When CaCoFeGe2 in I-4m2 is calculated with PET-OMat-S (machine-learned potential) (remark: without LO-TO splitting), the highest optical phonon frequency at Γ is 303 cm-1.

When PbZrN2 in R-3m is calculated with LDA, the C33 is 340.2 GPa, the C44 is 91.09 GPa, the Hill-averaged Poisson ratio is 0.242, the isotropic aggregate VP is 5.772 km/s, the polycrystalline transverse sound velocity is 3.368 km/s and the Debye characteristic temperature from elastic data is 457.7 K.

When In2AlP3 in Cmcm is calculated with PBEsol, the mass density is 5.093 g cm⁻³, the average distance from each atom to its closest neighbor is 2.577 Å, the lattice parameter a is 5.312 Å, the cell length b is 16.07 Å, the lattice parameter c is 5.342 Å and the mean distance between the P site and its first-shell neighbors is 2.764 Å.

When YSc3O6 in R-3 is calculated with HSE06, the strong-absorption edge at α = 10 × 10⁴ cm⁻¹ is 6.281 eV, the reflectance R at λ = 589 nm is 9.784 %, the n at 589 nm is 1.910, the extinction coefficient at 589 nm is 0.000 and the n at 193 nm is 2.590.

When Sn3SiS4Se4 in P2/m is calculated with r²SCAN+D3(BJ), the heat of formation is -0.49 eV per atom.

When CeIrAl4Sn2 in P4/mmm is calculated with mBEEF (remark: doubtful: the average over energy may be far from the value at the Fermi level itself, and can even change the other way), the DOS within ~0.2 eV of EF is 0.833 states/eV per atom.

When TiO2 (anatase, I41/amd) is measured, the electron mass is 1 m_e (single crystal). When rutile (titanium dioxide) is calculated with PBEsol (remark: doubtful), the electron band mass is 0.83 mₑ.

When GdYAs2 in R-3m is calculated with PBEsol, the DOS within ~0.2 eV of EF is 0.118 states/eV per atom, the spin polarization P close to the Fermi level is 12.95 % and the largest on-site spin moment is 6.790 μ_B.

We ran r²SCAN-L on CaAlF6 in Fm-3m and found that its DOS within ~0.2 eV of EF is 1.421 states/eV per atom.

When Hg3RbK2Bi2 in P3m1 is calculated with mBEEF (remark: doubtful: it includes the strain energy of another functional's geometry), the heat of formation is -0.27 eV per atom.

We ran r²SCAN+D3(BJ) on C10H8As3O6Nb in C2 and found that its computed min. direct gap is 1.823 eV.

We ran MACE-MPA-0 (machine-learned potential) on ScMnCu2 in P4/mmm (remark: doubtful: it relaxed to a cell whose proportions differ from the given one's by over 8%) and found that its heat of formation is -0.03 eV per atom.

We ran mTASK on BaCrO4 (barium chromate) in I41/a (under 2.5 GPa) and found that its reciprocal of the direction-averaged inverse hole effective mass is 2.410 mₑ.

When MgLaNi2Bi2 in P-3m1 is calculated with PBEsol, the mean atomic volume is 21.0 Å³ per atom.

When La5ZnPb3 in P63/mcm (-0.8% biaxial strain in the (0001) plane) is calculated with HSE06, the computed bandgap is 0.00 eV.

When Rb2SnH5F in I4mm is calculated with LDA, the heat of formation is -0.62 eV per atom.

When BaIn4GeSi2 in P4/mmm (cell parameters taken from BaMg4GeSi2) is calculated with SevenNet-0 (machine-learned potential), the bulk elastic modulus is 82 GPa.

We ran LDA on LuScTa2O8 in P2 (biaxial ε∥ = +1.5%, (100) plane) and found that its computed bandgap is 3.97 eV.

We ran MACE-MPA-0 (machine-learned potential) on PdCu4In in F-43m and found that its GH is 38.77 GPa, its Young's modulus (Voigt–Reuss–Hill average) is 104.5 GPa, its C11 is 157.8 GPa, its C12 is 91.95 GPa, its C44 is 43.24 GPa and its Hill-averaged Poisson ratio is 0.347.

When MnPt2Co3 in C2/m is calculated with PBEsol (remark: doubtful: two programs disagree under PBEsol), the DOS within ~0.2 eV of EF is 1.537 states/eV per atom and the spin polarization P close to the Fermi level is -24.31 %.

We ran r²SCAN on Cs2PdH6 in Fm-3m and found that its computed bandgap is 3.75 eV.

When Bi2S3 (Pnma) is measured, the smallest direct gap is 1.7 eV (electrodeposited film). We ran SCAN+rVV10 on stibnite-type bismuth sulfide and found that its computed min. direct gap is 1.527 eV.

When URuGa in P-62m (under uniaxial strain of +2.25% in the [0001] direction) is calculated with PBEsol+SOC, the net magnetization is 0.40 Bohr magnetons per atom.

When Mo2Co3Ag2 in R3m is calculated with MACE-MPA-0 (machine-learned potential), the lowest optical phonon frequency at Γ (imaginary shown as negative) is 40.19 cm-1.

When CaSc2Ni in P4/mmm is calculated with AM05 (remark: doubtful: it includes the strain energy of another functional's geometry), the heat of formation is -0.09 eV per atom.

We ran LDA on NiAg2Cu4 in R3m and found that its net magnetization is 0.00 Bohr magnetons per atom.

When Ba3WN3 in Cmcm is calculated with MS-B86bl, the DOS within ~0.4 eV of EF is 0.370 states/eV per atom.

We ran PBEsol+DMFT on Ti4NbCo5 in P4/mmm and found that its largest lasting magnetic moment of any d shell in the paramagnetic regime is 0.444 μ_B, its instantaneous d-shell moment (maximum over sites) is 1.752 μ_B and its quasiparticle mass enhancement factor m*/mb is 1.501.

We ran SevenNet-0 (machine-learned potential) on ordered Al2.5Ga0.5P0.5Sb1.5Bi in Cm and found that its heat of formation is -0.13 eV per atom.

When Ba2ZrTiO6 in P4/mmm is calculated with SCAN, the heat of formation is -3.58 eV per atom.

We ran revTPSS on CaSbAsO6 in P312 and found that its mean atomic volume is 12.7 Å³ per atom.

When MnN (manganese mononitride) in I4/mmm (biaxial ε∥ = +1%, (001) plane) is calculated with PBEsol, the net magnetization is 0.00 Bohr magnetons per atom.